{"formula": "C6O10N10F2", "sg": "P21/c", "case": "(001) surface", "xc": "r2SCAN+rVV10", "surface energy per unit area [J/m²]": 0.14}
{"formula": "Ti8GeSi7", "sg": "P-1", "case": "(1-11) surface", "xc": "r²SCAN", "surface energy per unit area [J/m²]": 1.51}
{"formula": "TiRhSi (titanium rhodium silicide)", "sg": "Pnma, No. 62", "case": "(100) facet", "xc": "r²SCAN", "surface energy per unit area [J/m²]": 2.45}
{"formula": "double perovskite Ba2ZnMoO6", "case": "(111) facet", "xc": "r²SCAN", "surface energy per unit area [J/m²]": 0.94}
{"formula": "9R perovskite BaSiO3", "case": "(10-11) facet", "xc": "r²SCAN", "surface energy per unit area [J/m²]": 0.26}
{"formula": "Zr-Cu-Cd compound ZrCu2Cd", "sg": "Fm-3m, No. 225", "case": "(331) facet", "xc": "r²SCAN", "surface energy per unit area [J/m²]": 1.78}
{"formula": "Sc-Ru compound Sc5Ru", "sg": "C2/m, No. 12", "case": "(201) facet", "xc": "r2SCAN+rVV10", "surface energy per unit area [J/m²]": 1.43}
{"formula": "Ti3CBi", "sg": "Pm-3m, No. 221", "case": "(111) facet", "xc": "r2SCAN+rVV10", "surface energy per unit area [J/m²]": 1.68}
{"formula": "Hf-Be compound HfBe5", "sg": "P6/mmm, No. 191", "case": "(21-32) facet", "xc": "r²SCAN", "surface energy per unit area [J/m²]": 2.87}
{"formula": "Sr2CaTeO6", "sg": "P21/c", "case": "(11-1) surface", "xc": "r²SCAN", "surface energy per unit area [J/m²]": 1.25}
{"formula": "Ti-V-Mn compound Ti4V3Mn5", "sg": "Amm2, No. 38", "case": "(001) facet", "xc": "r²SCAN", "surface energy per unit area [J/m²]": 2.31}
{"formula": "Y-Mg-Pt compound YMg2Pt", "sg": "Cmcm, No. 63", "case": "(112) facet", "xc": "r²SCAN", "surface energy per unit area [J/m²]": 1.13}
{"formula": "CsCl-type ThBi", "case": "(321) facet", "xc": "r2SCAN+rVV10", "surface energy per unit area [J/m²]": 0.93}
{"formula": "Ti-Cu compound TiCu3", "sg": "Fm-3m, No. 225", "case": "(110) facet", "xc": "r2SCAN+rVV10", "surface energy per unit area [J/m²]": 2.23}
{"formula": "Li2PdO3 (lithium palladium oxide)", "sg": "C2/m, No. 12", "case": "(10-1) facet", "xc": "r2SCAN+rVV10", "surface energy per unit area [J/m²]": 1.50}
{"formula": "W-Al compound WAl5", "sg": "P6322, No. 182", "case": "(10-10) facet", "xc": "r²SCAN", "surface energy per unit area [J/m²]": 1.71}
{"formula": "SrZnAsF", "sg": "P4/nmm, No. 129", "case": "(102) facet", "xc": "r²SCAN", "surface energy per unit area [J/m²]": 0.55}
{"formula": "Ag-Zn-Ga compound Ag4ZnGa", "sg": "Pnma, No. 62", "case": "(101) facet", "xc": "RPBE", "surface energy per unit area [J/m²]": 0.62}
{"formula": "SrAl2As2O7", "sg": "R32, No. 155", "case": "(0001) facet", "xc": "r²SCAN", "surface energy per unit area [J/m²]": 0.80}
{"formula": "Ca-Zn-Al compound CaZn2Al2", "sg": "I4/mmm, No. 139", "case": "(213) facet", "xc": "r2SCAN+rVV10", "surface energy per unit area [J/m²]": 1.32}
{"formula": "Ca-Mg-Pt compound Ca2Mg12Pt7", "sg": "P-6, No. 174", "case": "(10-10) facet", "xc": "r²SCAN", "surface energy per unit area [J/m²]": 0.97}
{"formula": "Ga2V3O8 (gallium vanadium oxide)", "sg": "Cmce, No. 64", "case": "(110) facet", "xc": "r²SCAN", "surface energy per unit area [J/m²]": 1.31}
{"formula": "IrGa3", "sg": "P63/mmc", "case": "(0001) surface", "xc": "r²SCAN", "surface energy per unit area [J/m²]": 0.70}
{"formula": "CrMoO4 (chromium molybdenum oxide)", "sg": "Cmmm, No. 65", "case": "(111) facet", "xc": "r²SCAN", "surface energy per unit area [J/m²]": 1.42}